First-principles data

Task: estimate the learned potential, on a structure that it relaxed and DFT didn't result for a (10-17)-oriented PdCu6 surface (R-3m) (slab: large).
Answer: sulfur adsorption energy predicted by a machine-learning interatomic potential on a structure optimised by the potential rather than by DFT -1.48 eV